Crystal  Case  Theory  Remark  NQCC C_Q for ¹⁷O [MHz]
non-crystalline InGaZnO4  O atom (bonded to 1 In, 1 Ga and 1 Zn; 3.72 Å from the defect) at an O vacancy (charge 0; the missing O was bonded to 1 In, 1 Ga and 1 Zn; nearest metals Zn at 1.6 Å, Ga at 1.9 Å, In at 1.9 Å, Ga at 2.6 Å and Ga at 3.0 Å)  HSE06 on r²SCAN geometries  such values missed their lab check; a learned potential made the glass  4.45